DFT results

DFT (r2SCAN) gives tetragonal zirconium rhenium silicide ZrReSi in P4122, No. 91 a formation energy of -0.6 eV per atom.

DFT (r2SCAN) gives BaNb4O11 in P6322 a formation energy of -3.0 eV per atom.

r²SCAN+rVV10 predicts that monoclinic B12BeN2 in C2/c, No. 15 has a formation energy of -0.5 eV per atom.

DFT (r2SCAN) predicts that trigonal Co3HSi6 in P-3m1, No. 164 has a formation energy of -0.3 eV per atom.

DFT (r2SCAN) predicts that cubic magnesium zirconium oxide MgZr3O in Pm-3m, No. 221 has a formation energy of -1.1 eV per atom.

DFT (r2SCAN) predicts that Ni3Si in Pm-3m has a formation energy of -0.4 eV per atom. Experimentally, it has a formation enthalpy of -0.386 eV/atom (298 K).

DFT (r2SCAN) gives titanium dioxide(B) a formation energy of -3.3 eV per atom. Measurements on TiO2 (phase not stated) find a formation enthalpy of -3.247 eV/atom.

r²SCAN+rVV10 gives tetragonal Br4ClInK4 in I4/m, No. 87 a formation energy of -1.8 eV per atom.

DFT (r2SCAN) gives cubic intermetallic Hf2ReAl in Fm-3m, No. 225 a formation energy of -0.4 eV per atom.

DFT (r2SCAN) predicts that trigonal N3NaSi2 in P31, No. 144 has a formation energy of -1.2 eV per atom.

DFT (r2SCAN) gives rhombohedral bismuth magnesium oxide Bi2Mg4O9 in R-3c, No. 167 a formation energy of -1.8 eV per atom.

DFT (r2SCAN) gives TiIr3Al2 in P4/mmm a formation energy of -1.0 eV per atom.